Simulation summary

PBEsol gives Os₇Re (P6̄m2, no. 187) an average volume per atom of 14.0 A^3/atom.
HSE06 predicts that Sn₇Ge (Cm, no. 8) has an average volume per atom of 33.5 A^3/atom.